When ZnTl2Se4 (I-4) is calculated with PET-OMAD-S (machine-learned potential) (remark: without LO-TO splitting), the highest zone-center phonon frequency is 210 cm-1.
We ran HSE06+D3 on GaBrI2 (P-1) (at 4 GPa) and found that its calculated smallest direct gap is 2.699 eV.
We ran DFT-PBEsol on NbRuPt2 (P4/mmm) and found that its volume is 15 Å³/atom.
When YCoAl5 (P4/mmm) (+2% uniaxial strain along [100]) is calculated with r2SCAN+rVV10, the volume is 17 Å³/atom.
When epsilon1-Cu3Ge (-1% uniaxial strain along [001]) is calculated with MACE-MPA-0 (machine-learned potential), the energy relative to the unstrained cell is 0.446 meV/atom and the uniaxial stress, positive in tension is -1.130 GPa.
We ran WC on Co2AlGe2 (P-3m1) (+2% biaxial strain in the (0001) plane, other dimensions held) and found that its density of states within about 0.2 eV of the Fermi level is 0.375 states/eV per atom.
We ran rVV10 on HgI2Br (P1) and found that its volume is 38 Å³/atom.
We ran DFT-PBEsol on Ta2WV2C5 (P3m1) and found that its density of states within about 0.2 eV of the Fermi level is 0.778 states/eV per atom, its shear modulus (Hill average) is 145.6 GPa, its Young's modulus (Hill average) is 379.3 GPa, its elastic constant C11 is 545.8 GPa, its elastic constant C12 is 190.2 GPa and its elastic constant C13 is 166.6 GPa.
When ZnTe (F-43m) (+0.75% biaxial strain in the (111) plane) is calculated with DSH, the calculated band gap is 2.3 eV. In experiments on unstrained ZnTe (cubic, F-43m), the band gap is 2.2 eV (298 K).
When TaNi2 (Fd-3m) is calculated with DFT-HSE06, the calculated band gap is 0.0 eV.
When SrRhIrGe2 (I-4m2) is calculated with DFT-PBEsol, the phonon-limited resistivity at 300 K is 17 μΩ cm.
When SrCaSSe (R3m) is calculated with PET-OMat-S (machine-learned potential), the mean lattice thermal conductivity at 300 K is 5.070 W/(m K), the lattice thermal conductivity across the c axis at 300 K is 5.004 W/(m K), the lattice thermal conductivity along the c axis at 300 K is 5.204 W/(m K) and the mean lattice thermal conductivity at 300 K with a single isotope of each element is 5.181 W/(m K).
When InSb2O4Br (P4/mmm) is calculated with DFT-r2SCAN, the formation energy is -1.5 eV/atom.
We ran DFT-PBEsol on LaAgMgAl4 (P4/mmm) and found that its lowest optical phonon at the zone centre (negative if imaginary) is 88.88 cm⁻¹.
We ran DFT-PBEsol on Ga3Al4P6Bi (R3m) and found that its formation energy is -0.4 eV/atom.
When Au3TaSSe3 (R3m) is calculated with HLE16, the hole mass (harmonic mean over directions) is 0.723 m_e.